Computed values

Within r2SCAN+rVV10, ScRhPdCd in F-43m (on the lattice of ScRhNiCd) is found to have a density of states within about 0.2 eV of the Fermi level of 0.504 states/eV per atom and a mean Fermi velocity of 3.994 10⁵ m/s.